Simulation summary

Formula; Space group; System; Method; Remark; Computed band gap [eV]
ordered Hf0.5Ti0.5GeO4; Imm2, orthorhombic; biaxially strained by +0.75% in the (001) plane; HSE12s; -; 3.84
InGa6P4Sb3; Cm; +1% uniaxial strain along [010]; r2SCANh; -; 0.86
Zn2In2GaGe; P1, triclinic; under biaxial strain of +1.6% in the (001) plane, other dimensions fixed; HSE06 hybrid DFT; -; 0.00
CeCoSb2; P4/nmm, tetragonal; ↑↑↓↓ spin order; DFT-LDA; -; 0.00
Pb2ZrSnO6; Pmm2, orthorhombic; biaxially strained by +1% in the (001) plane; HSE06 hybrid DFT; -; 3.86
NaInTe; Cmcm, orthorhombic; -; CAM-B3LYP; doubtful; 2.79
Hf2TaC2N; Imm2, orthorhombic; -; r2SCAN+SOC; -; 0.00
Lu2SeO5; Aem2, orthorhombic; at the lattice parameters of Bi2SeO5; DD-RSH-CAM; -; 7.21
La4N2O3; C2/m, monoclinic; -; optB88-vdW; -; 1.69
ordered Cs1.5Na1.5Sb; P3m1, trigonal; at the lattice parameters of Cs3Na3Bi2; PBE0; -; 1.17
MoNi2; P6/mmm, hexagonal; -; HSE06 hybrid DFT; -; 0.00
Pd2PTe3; P-3m1, trigonal; at the lattice parameters of Pd2AsTe3; rVV10; -; 0.00